DFT results

Compound	Space group	Method	Mean atomic volume [Å^3/atom]
WMoNi2	Pm	r2SCAN	13
ZrAu6Zn5	Cmmm	r2SCAN	16
monoclinic Ba6AuZn2N	P2_1/c, #14	r2SCAN	38
monoclinic FrKF4	C2/c, #15	r2SCAN	26
La2Y4Sb3N2	I4/mmm	r²SCAN+rVV10	25
trigonal BaPtTaO6	P312, #149	r2SCAN	16
monoclinic Ti2Pt3Ga	P2/m, #10	r2SCAN	15
tetragonal V2SbO6	P4_2nm, #102	r²SCAN+U	11
hexagonal ZrV6Sn6	P6/mmm, #191	r2SCAN	18
monoclinic Mo2Rh5Pt5	C2/m, #12	r2SCAN	15
tetragonal SrPtIn3	I4mm, #107	r2SCAN	26
tetragonal Y2Pd4AlSi3	P-4m2, #115	r2SCAN	17
trigonal HfTiAsP	P-3m1, #164	r2SCAN	18
trigonal RbHgScCl6	P-31c, #163	r²SCAN+rVV10	31
orthorhombic BaSrCu2O4	Amm2, #38	r2SCAN	15
orthorhombic SiOF2	Pbcm, #57	r²SCAN+rVV10	13
tetragonal Cs3MnCl5	I4/mcm, #140	r²SCAN+U+rVV10	34
tetragonal BaRhPdSi2	I-4m2, #119	r2SCAN	21
triclinic Re2OBr8	P-1, #2	r²SCAN+rVV10	28
trigonal Y3AsP2	P-3m1, #164	r2SCAN	24
NbIr2Pt	P4/mmm	r2SCAN	15
tetragonal Ni12SiAs3	P4/mmm, #123	r2SCAN	11
Y2Hf4Al3C3	C2/c	r2SCAN	18
hexagonal FrSnP	P6_3mc, #186	r²SCAN+rVV10	34
tetragonal EuGdV2O8	I-4m2, #119	r2SCAN	14
orthorhombic Ca3Cd2Tl	Cmmm, #65	r2SCAN	28
tetragonal Rb4InAsCl12	P4/mmm, #123	r²SCAN+rVV10	27
orthorhombic Zr2CuP	Amm2, #38	r2SCAN	17
La3Ag4Si4	Immm	r2SCAN	22
orthorhombic TaW4Mo3	Pmmm, #47	r2SCAN	16
Ho4IrIn	F-43m	r2SCAN	26
tetragonal CaMg8Ir4	I4/mmm, #139	r2SCAN	18